Computed values

Compound & Theory & Result \\
\hline
InAs/GaSb(001) heterojunction & HSE06 & VBO (InAs − GaSb) -0.42 eV; CBO (InAs − GaSb) -0.88 eV \\
Al$_{0.5}$Ga$_{0.5}$As/GaAs(001) heterojunction & r²SCAN & VBO (Al$_{0.5}$Ga$_{0.5}$As − GaAs) -0.25 eV; CBO (Al$_{0.5}$Ga$_{0.5}$As − GaAs) 0.26 eV \\